First-principles data

crystal, space group, theory, average volume per atom [Å³ per atom]
Pt3Si, P4/mbm, r2SCAN, 14.7